Computed values

ZnGa2SSe3 [P1, triclinic], neutral gallium interstitial, supercell size: 35 atoms | HSE06 hybrid DFT | theoretical widest gap near the Fermi level 2.088 eV | theoretical gap between filled and empty levels 0.000 eV
LaFe2Si, (11-20) slab, around 8 Å in thickness, indices relative to the ordered structure's axes, outermost Fe exchanged for Mn | GGA-PBEsol | work function 3.75 eV
HfN [P63/mmc] | rev-vdW-DF2 | density of states within about 0.2 eV of the Fermi level 0.260 states/eV per atom
tetragonal silver tantalate | HSE06 hybrid DFT | theoretical smallest direct gap 3.218 eV
HfRuPdGa(100) surface [I-4m2, tetragonal], 4.2 Å thick | r2SCAN+rVV10 | work function 4.11 eV
Cd5ZnS2Te4 [P1, triclinic], neutral sulfur vacancy defect (next to 4 Cd), supercell size: 24 atoms | BEEF-vdW | theoretical widest gap near the Fermi level 0.950 eV | theoretical gap between filled and empty levels 0.950 eV
FeRhCo2 [I-4m2, tetragonal] | r2SCAN meta-GGA | density of states within about 0.4 eV of the Fermi level 0.766 states/eV per atom | spin polarisation near the Fermi level -59.48 % | largest spin moment on one atom 3.088 μB
SrMg2Ag4, (100) slab, around 11 Å in thickness, indices relative to the ordered structure's axes, outermost Ag exchanged for Au | r2SCAN meta-GGA | work function 4.19 eV